monoclinic hafnium(IV) oxide (P2<sub>1</sub>/c, monoclinic), Sc<sub>Hf</sub>-Li<sub>i</sub> pair, charge +1, spin 1/2, about C1 symmetry | DD-PBE0 on HSE06 geometries | net spin on all the Hf atoms: -0.03 electrons | net spin on all the Li atoms: 0.00 electrons | net spin on all the O atoms: 1.04 electrons | net spin on all the Sc atoms: -0.01 electrons